rhombohedral AlN (No. 160), at 2.5 GPa by PET-MAD-S 1.6 (machine-learned potential) → directionally averaged lattice thermal conductivity κ_L at 300 K 221.9 W/mK, 300 K lattice thermal conductivity (LTC) transverse to the c axis 245.6 W/mK, orientation-averaged phonon thermal conductivity at 300 K for isotopically pure material 222.1 W/mK; vs measured: AlN (P63mc) at ambient pressure: thermal conductivity 170 W/(m K) (manufacturer's data); AlN (hexagonal, P63mc) at ambient pressure: thermal conductivity 285 W/(m K)